Calculated properties

With HSE06, we obtain for the C_In defect in bixbyite indium sesquioxide (Ia3̄) (substitutional on Wyckoff site 24d with 6 oxygen atoms around it at a mean 2.19 Å, each species in equilibrium with its pure element) (remark: not checked against measurements) a formation energy with the Fermi level at midgap of 1.99 eV, a stable charge state q at midgap E_F of 1 e and a formation energy at the VBM for charge state +1 of 0.69 eV.
Calculations on an O atom (bonded to H and S; donating an H bond to O) of intact adsorbed MeSO3H on dehydrated amorphous SiO₂ with strained, exposed Si sites and 1.4 free OH/nm² (adsorption density 0.69 nm⁻²) with r2SCAN+rVV10 (remark: one small patch, and a learned potential made the glass; the surface is metastable, as it has a lower form; at best metastable, as a reacted form is lower) yield an oxygen–hydrogen bond length of 1.00 Å, an oxygen–sulfur bond length of 1.55 Å, a H···O distance of the donated hydrogen bond of 1.70 Å and a height above the topmost non-hydrogen atom of the adsorbate-free surface of 0.5 Å.
With transition-state theory with Eckart tunneling on ωB97M-V//ωB97X-D3(BJ), we obtain for the gas-phase protolysis Rh(MeCp)(chd) + HCl → Rh(chd)Cl + MeCpH (MeCpH: 1-methylcyclopentadiene, chd: 1,3-cyclohexadiene) (remark: this method missed its lab check on rates) a log10(k_∞/k_coll) at 100 °C of -17.2, a log10(k_∞/k_coll) at 200 °C of -14.5, a log10(k_∞/k_coll) at 300 °C of -12.8 and a log10(k_∞/k_coll) at 400 °C of -11.5.
Calculations on hexagonal wurtzite AlN with a cation-site Ca fraction of 4.17% and an anion-site O fraction of 4.17% (unstressed, disorder represented by a single Al₄₆Ca₂N₄₆O₂ quasirandom cell) with LDA yield a v_L along c at constant D of 10.54 km s⁻¹.